Computed values

## TiCoRh2 (P4/mmm), (212) surface
r2SCAN meta-GGA results
surface formation energy: 2.45 J/m2

## CrN$_2$(10$\bar{1}$0) surface (P6$_3$/mmc, #194), spin-restricted
r2SCAN meta-GGA results
surface formation energy: 3.10 J/m2